- amorphous SiO2, one CH4 molecule, at one cell's lowest site, centred 3.51 Å from the nearest atom of the undisturbed glass, closest contact H to O 2.87 Å, at rest: r2SCAN+rVV10 (remark: a learned potential made the glass) Bader charge of the molecule 0.00 e, longest bond length in the molecule 1.093 Å, largest displacement of an atom of the glass 0.01 Å, strain energy of the glass 0.00 eV
- porous OSG (SiCOH) with CH3/Si = 2/3 (Si27C18O45H54 cell), one CO molecule, at rest in the deepest energy well of a single cell, centered 3.28 Å from the closest atom of the undisturbed matrix, with a closest contact of 3.03 Å between C and H: r2SCAN+rVV10 (remark: the glass is a bond-switching model) Bader charge of the molecule -0.01 e, bond length in the molecule 1.136 Å, largest displacement of an atom of the glass 0.09 Å, strain energy of the glass 0.00 eV